First-principles data

Within LDA, trigonal LiCsTeCl$_6$ in P312 (pressurized to 6 GPa) is found to have a volume of 23.8 Å³ per atom.

monoclinic BiLi$_2$SbO$_4$ in P2/m was studied in r2SCAN, where its volume equals 13.0 Å³ per atom.